Simulation summary

Formula, Symmetry, Case, Method, Work function φ [eV]
Sr2PdAg, P4/mmm, "(110) surface, 7.9 Å film", HSE06, 2.67